| Compound | Space group | Theory | Remark | Result |
|---|---|---|---|---|
| orthorhombic Fe4Sc3Ge2Si2 | No. 71 | DFT-r2SCAN | - | field gradient Vzz (Si) -2.54 ×10²¹ V/m²; field gradient's asymmetry (Si) 0.51 |
| rhombohedral Mn3WZr2 | No. 166 | DFT-r2SCAN | - | log moment slope with log volume 2.46; hydrostatic bulk modulus 136 GPa |
| tetragonal LiGe | No. 141 | DFT-r2SCAN | - | permittivity at 633 nm (ε1) 2.2; permittivity at 633 nm (ε2) 26 |
| monoclinic AmBiRa2O6 | No. 12 | DFT-r2SCAN | One compound that might be among its lowest competing phases, Ra10Bi9AmO30 (structure by analogy, space group P-1, with 50 atoms in its primitive cell), went uncalculated, so the energy above the hull may be too low | energy above hull 0.0 meV/atom |